Simulation summary

Crystal & Symmetry & Case & Theory & Remark & Result \\
\hline
hexagonal Co6TaGe6 & P6/mmm & - & DFT (PBEsol) & without LO-TO splitting & highest Γ-point phonon frequency 381 cm^-1 \\
LiMgH3 & R-3 & - & PET-OMat-S+D3(BJ) (machine-learned potential) & - & C44 40.58 GPa; Voigt-Reuss-Hill Poisson ratio ν_VRH 0.141; longitudinal sound speed in the polycrystalline material 8.608 km s⁻¹; polycrystalline transverse sound velocity 5.565 km s⁻¹; Debye temperature from elastic wave velocities 874.7 K \\
rhombohedral Al3B4N6As & R3m & Ge at the B position (site 1 of 4), 25% Ge & r2SCAN meta-GGA & - & N(E) within ~0.4 eV of EF 0.160 states/eV per atom \\
hexagonal NbTiGe & P-62m & - & SCAN & - & N(E) within ~0.4 eV of EF 0.734 states/eV per atom \\
orthorhombic Pb3CuMn2Sc3 & Amm2 & - & DFT (PBEsol) & - & net spin moment 0.73 μB per atom \\
GeNO2 & Pm & neutral N vacancy (site 1 of 2), 32-atom cell & DFT-LDA & - & calculated largest energy gap near the Fermi level 2.900 eV; calculated E_LUMO − E_HOMO 2.900 eV \\
monoclinic GaLa2N3 & C2/c & (001) facet, 17.8 Å film & HSE06 hybrid DFT & - & E_surf 1.31 J/m² \\
trigonal Cs3Cl2Br & P-3m1 & Se at the Br position, 1 in 4 & DFT (PBEsol) & - & cell spin magnetic moment 1 μ_B; largest local magnetic moment (spin contribution) 0.839 μ_B \\